MgYAlGe2 (P3m1, No. 156); DFT-LDA (remark: doubtful: it includes the strain energy of another functional's geometry); ΔH_f: -0.53 eV/atom